Crystal; Theory; Result
As hopping along Si⁰-Si³⁺-O at a Si(111)/SiO2 interface, model A (entry 13: Si-Si 2.34 Å, Si-O-Si 133°) at -7.8% strain with charge -1; HSE06 hybrid DFT; "formation energy referenced to the atom in crystalline Si and the host in the same charge state 1.28 eV; energy difference for the hop (final minus initial) 3.47 eV"
Ca hopping along O-Si⁴⁺-O in amorphous SiO2, model A (around 5: Si-O-Si 119° and 156°) with charge +2; PET-MAD (a learned potential); "formation energy referenced to the atom in crystalline Si and the host in the same charge state -1.78 eV; energy difference for the hop (final minus initial) -2.99 eV"
Na jump via O-Si⁴⁺-O (Si(001)/SiO2 interface, model B, around site 15, ∠Si-O-Si 143°/135°, ε = -1.5%, q = +1); PET-MAD (a learned potential); "formation energy referenced to the atom in crystalline Si and the host in the same charge state -2.26 eV; energy difference for the hop (final minus initial) -1.03 eV"
Mg (q = +2) diffusing via the O-Si⁴⁺-O path in amorphous SiO2 (model A, site 41, Si-O-Si bond angles of 128° and 150°); HSE06 hybrid DFT; "formation energy referenced to the atom in crystalline Si and the host in the same charge state -11.9 eV; energy difference for the hop (final minus initial) -0.0167 eV"
H hopping along Si⁰-Si²⁺-O at a thick Si(001)/SiO2 interface, model D (entry 16: Si-Si 2.31 Å, Si-O-Si 132°) with charge +1; PET-MAD (a learned potential); "formation energy referenced to the atom in crystalline Si and the host in the same charge state -0.112 eV; energy difference for the hop (final minus initial) 0.0677 eV"
B hopping along Si⁰-Ge(for Si³⁺)-O at a Si(110)/SiO2 interface, model E (entry 2: Si-Si 2.30 Å, Si-O-Si 121°) with charge +1; PET-MAD (a learned potential); "formation energy referenced to the atom in crystalline Si and the host in the same charge state 1.94 eV; energy difference for the hop (final minus initial) 0.402 eV"
O migration along the O–Si⁴⁺–O path at the Si(001)/SiO2 interface in the +1 charge state under +2.0% strain (model B, around site 16, Si–O–Si angles 143° and 152°); PET-MAD (a learned potential); "formation energy referenced to the atom in crystalline Si and the host in the same charge state 4.32 eV; energy difference for the hop (final minus initial) 0.217 eV"
O hopping along Si⁰-Si²⁺-NH(for O) at a Si(001)/SiO2 interface, model B (entry 9: Si-Si 2.33 Å, Si-O-Si 137°) at +2.0% strain with charge +1; PET-MAD (a learned potential); "formation energy referenced to the atom in crystalline Si and the host in the same charge state -0.926 eV; energy difference for the hop (final minus initial) 3.97 eV"
gallium diffusion via Si⁰-Si³⁺-O in Si(110)/SiO2 interface model E (entry 2, d(Si-Si) = 2.30 Å, ∠Si-O-Si = 121°) with a net charge of +1; r2SCAN (CP2K, relaxed); "formation energy referenced to the atom in crystalline Si and the host in the same charge state -0.18 eV; diffusion barrier 0.152 eV"
N hopping along Si⁰-Al(for Si³⁺)-O at a rough Si(001)/SiO2 interface (entry 19: Si-Si 2.35 Å, Si-O-Si 140°) with charge -1; PET-MAD (a learned potential); "formation energy referenced to the atom in crystalline Si and the host in the same charge state -2.27 eV; diffusion barrier 5.55 eV"
Li hopping along O-Si⁴⁺-O at a Si(001)/SiO2 interface, model B (around 30: Si-O-Si 153° and 157°) at +1.0% strain with charge +1; HSE06 hybrid DFT; "formation energy referenced to the atom in crystalline Si and the host in the same charge state -2.54 eV; energy difference for the hop (final minus initial) -0.174 eV; diffusion barrier 0.336 eV"
P hopping along Si³⁺-O-Si⁴⁺ at a rough Si(001)/SiO2 interface (across 28: Si-O-Si 163°) with charge +1; PET-MAD (a learned potential); "formation energy referenced to the atom in crystalline Si and the host in the same charge state 4.13 eV; energy difference for the hop (final minus initial) 0.393 eV"
Ne jump via O-Si⁴⁺-O (Si(001)/SiO2 interface, model B, around site 16, ∠Si-O-Si 143°/152°, ε = +2.0%, q = +1); HSE06 hybrid DFT; "formation energy referenced to the atom in crystalline Si and the host in the same charge state -2.74 eV; diffusion barrier 0.221 eV"
S diffusion in a-SiO2 via the Si⁴⁺–O–Al path with Al replacing Si⁴⁺ (model B, across 1, ∠Si–O–Si = 114°, ε = -2.1%, q = -1); HSE06 hybrid DFT; "formation energy referenced to the atom in crystalline Si and the host in the same charge state 0.734 eV; energy difference for the hop (final minus initial) -0.305 eV; diffusion barrier 0.738 eV"
Si(110)/SiO2 interface model E with B hopping along Si³⁺-O-Si³⁺ (site 21, θ(Si-O-Si) = 139°, net charge +1); HSE06 (CP2K, on a learned potential's structure); "formation energy referenced to the atom in crystalline Si and the host in the same charge state 1.36 eV; energy difference for the hop (final minus initial) -0.113 eV"
Ca hopping along Si⁴⁺-S(for O)-Si⁴⁺ in amorphous SiO2, model A (across 22: Si-O-Si 136°) with charge +2; HSE06 hybrid DFT; "formation energy referenced to the atom in crystalline Si and the host in the same charge state -12.1 eV; energy difference for the hop (final minus initial) 0.184 eV"
aluminum diffusion via Si⁰-Si³⁺-O in Si(110)/SiO2 interface model E (entry 2, d(Si-Si) = 2.30 Å, ∠Si-O-Si = 121°) with a net charge of +1; PET-MAD (a learned potential); "formation energy referenced to the atom in crystalline Si and the host in the same charge state 0.683 eV; diffusion barrier 1.65 eV"